Computed values

layered hexagonal (held flat) GaN with P on 2.08% of the anion sites, stress-free, Ga48PN47 cell by r2SCAN+rVV10 -> Q_Bader(Ga), mean 1.69 e, Q_Bader(N), mean -1.70 e, Q_Bader(P), mean -1.15 e